Computed values

wurtzite ZnS (space group P63mc) by Stillinger-Weber (force field) -> min. optical phonon freq. at Γ (imag. as negative) 85.19 cm⁻¹
KBiHf2O6 (space group P4/mmm) by PBE -> mean atomic volume 14 Å^3/atom
monoclinic HfZrGe2O8 (space group Pm) by PBEsol+U -> harmonic average of the effective mass of holes over crystal directions 1.784 m₀
hcp Ir (space group P63/mmc), (0001) biaxial strain, ε = +2% by r²SCAN (remark: without LO-TO splitting) -> highest phonon wavenumber at q = 0 (without LO–TO splitting) 198 cm⁻¹
Sb2SeTe2, atomically thin sheet, isotropic in-plane strain of +1% by PBEsol -> strain energy E_s 1.561 meV per atom, mean normal membrane stress (tension positive) 0.827 N/m
orthorhombic VWGe2Si2 (space group Amm2) by PET-OMat-S (machine-learned potential) -> min. optical phonon freq. at Γ (imag. as negative) 137.1 cm⁻¹
orthorhombic Pb3Zr2TiO9 (space group Amm2) by PBEsol (remark: without LO-TO splitting) -> highest phonon wavenumber at q = 0 (without LO–TO splitting) 766 cm⁻¹
CuAu-ordered GaAlN2 (space group P-4m2) by PBE -> calculated minimum direct energy gap 2.655 eV